DFT results

Fm-3m BaF2(111) on R-3m YOF(01-12), fit 2 / r2SCAN+rVV10 / W_sep: 0.665 J m⁻² / shortest distance across the interface: 2.18 angstrom / interfacial dipole shift: -0.666 eV
Cu2SiS3 (010) on an InP (110) substrate / r2SCAN+rVV10 / W_sep: 0.639 J m⁻² / shortest distance across the interface: 2.18 angstrom / interfacial dipole shift: 0.493 eV
Pt (111) on a ZrRu (111) substrate, lattice match 2 / r2SCAN+rVV10 / W_sep: 4.69 J m⁻² / shortest distance across the interface: 2.64 angstrom / CPD: 1.71 eV
Sb (0001) on a CdF2 (111) substrate / r2SCAN+rVV10 (remark: this method failed a lab check: work of separation) / W_sep: 0.369 J m⁻²
Ca4Sb2O (001) on a MoSe2 (0001) substrate / r2SCAN+rVV10 / W_sep: 0.432 J m⁻² / shortest distance across the interface: 3.18 angstrom / interfacial dipole shift: -0.433 eV
hexagonal CdS (11-20) on a CaMg2N2 (10-11) substrate / r2SCAN+rVV10 / W_sep: 0.676 J m⁻² / shortest distance across the interface: 2.30 angstrom / interfacial dipole shift: 1.97 eV
TiAl (001) on a PtSb (10-10) substrate / r2SCAN+rVV10 / W_sep: 3.31 J m⁻² / shortest distance across the interface: 2.63 angstrom / CPD: 0.0387 eV
rhombohedral Ga2O3 (0001) on an InAs (111)A substrate / r2SCAN+rVV10 / W_sep: 0.973 J m⁻² / shortest distance across the interface: 2.35 angstrom / interfacial dipole shift: 0.0592 eV
Fm-3m BaF2(110) on F-43m BAs(110) / r2SCAN+rVV10 / W_sep: 0.226 J m⁻² / shortest distance across the interface: 3.22 angstrom / interfacial dipole shift: -0.419 eV
Pt (100) on a CaZrO3 (010) substrate / r2SCAN+rVV10 (remark: this method failed a lab check: work of separation) / W_sep: 1.95 J m⁻²
P42/mnm ZnF2(100) on C2/m In2Ge2O7(111) / r2SCAN+rVV10 / W_sep: 1.30 J m⁻² / shortest distance across the interface: 1.97 angstrom / interfacial dipole shift: 0.521 eV
NaMgF3 (010) on a SrMoO4 (001) substrate / r2SCAN+rVV10 / W_sep: 1.18 J m⁻² / shortest distance across the interface: 2.09 angstrom / interfacial dipole shift: 0.317 eV
TiW (111) [bcc (111)] on a Li3Sb (111) substrate / r2SCAN+rVV10 (remark: this method failed a lab check: work of separation) / W_sep: 2.23 J m⁻²
La2O2S (0001) on a SrGd2O4 (001) substrate / r2SCAN+rVV10 / W_sep: 1.14 J m⁻² / shortest distance across the interface: 2.33 angstrom / interfacial dipole shift: 0.203 eV
SnO2 (110) on an Ag2GeS3 (100) substrate / r2SCAN+rVV10 / W_sep: 0.428 J m⁻² / shortest distance across the interface: 2.42 angstrom / interfacial dipole shift: 0.326 eV
rock salt-structured TiC (001) covered by Cr (110) / r2SCAN+rVV10 / W_sep: 3.47 J m⁻² / adhesion energy W_ad (capped at twice the metal's surface energy): 3.47 J m⁻² / contact angle (CA): 83.8 ° / vertical distance across the interface: 1.61 angstrom
P42/mnm GeO2(110) on Pmc21 AlInN2(010) [wurtzite (10-10)] / r2SCAN+rVV10 / W_sep: 0.677 J m⁻² / shortest distance across the interface: 2.20 angstrom / interfacial dipole shift: 0.303 eV
Pnma LaScO3(001) on Pnma SrZrO3(001) / r2SCAN+rVV10 / W_sep: 3.29 J m⁻² / shortest distance across the interface: 2.08 angstrom / interfacial dipole shift: 0.0959 eV
GaSb (110) on a SnS (100) substrate / r2SCAN+rVV10 / W_sep: 0.321 J m⁻² / shortest distance across the interface: 3.23 angstrom / interfacial dipole shift: 0.285 eV
MgO (100) on an AlN (10-10) substrate / r2SCAN+rVV10 / W_sep: 1.39 J m⁻² / shortest distance across the interface: 1.83 angstrom / interfacial dipole shift: -1.55 eV
CaZrO3 (100) on a Ga2AsP (112) [zincblende (110)] substrate / r2SCAN+rVV10 / W_sep: 1.39 J m⁻² / shortest distance across the interface: 1.90 angstrom / interfacial dipole shift: -1.14 eV
TiO2 (110) (P42/mnm) on a 4H SiC (10-10) substrate / r2SCAN+rVV10 / W_sep: 1.86 J m⁻² / shortest distance across the interface: 1.48 angstrom / interfacial dipole shift: 0.288 eV
Fd-3m Si(110) on Cmc21 Zn2PN3(100) / r2SCAN+rVV10 / W_sep: 2.07 J m⁻² / shortest distance across the interface: 1.80 angstrom / interfacial dipole shift: 1.38 eV
Ni (100) on a Cu (100) substrate, lattice match 2 / r2SCAN+rVV10 / W_sep: 4.78 J m⁻² / shortest distance across the interface: 2.48 angstrom / CPD: 0.403 eV